DFT results

Q: What does r2SCAN meta-GGA give for Ca$_{2}$RuZnN (space group P4/mmm)?
A: The color coordinate L* is 82, the colour parameter a* is -2, the b* is 0.00 and the colour coordinate C* (CIELAB) is 2.

Task: estimate the r2SCAN meta-GGA result for BaCuGaGe2 (space group I-4m2).
Answer: color coordinate L* 79, colour parameter a* -2, b* 3 and colour coordinate C* (CIELAB) 3

Task: estimate the r2SCAN meta-GGA result for Sr$_{2}$PtCuP$_{2}$ (space group P$\bar{6}$m2).
Answer: color coordinate L* 66, colour parameter a* -5, b* 6 and colour coordinate C* (CIELAB) 8

Q: What does r2SCAN meta-GGA give for Y$_{2}$Rh$_{4}$Ga$_{5}$ (space group Fmmm)?
A: The color coordinate L* is 75, the colour parameter a* is -1, the b* is 8 and the colour coordinate C* (CIELAB) is 8.

Q: What does r2SCAN meta-GGA give for LaMgGe$_{2}$ (space group I4$_{1}$/amd)?
A: The color coordinate L* is 77, the colour parameter a* is -1, the b* is 2 and the colour coordinate C* (CIELAB) is 2.

Q: What does r²SCAN+rVV10 give for Rb$_{2}$Tl$_{2}$Te$_{3}$ (space group C2/m)?
A: The color coordinate L* is 67, the colour parameter a* is 7, the b* is 25 and the colour coordinate C* (CIELAB) is 26.

Q: What does r2SCAN meta-GGA give for Sc$_{4}$Ni$_{3}$C$_{5}$ (space group C2/m)?
A: The color coordinate L* is 71, the colour parameter a* is 2, the b* is 4 and the colour coordinate C* (CIELAB) is 4.

Task: estimate the r2SCAN meta-GGA result for Ba$_{2}$NiSn$_{3}$ (space group Fmmm).
Answer: color coordinate L* 70, colour parameter a* -1, b* 1 and colour coordinate C* (CIELAB) 2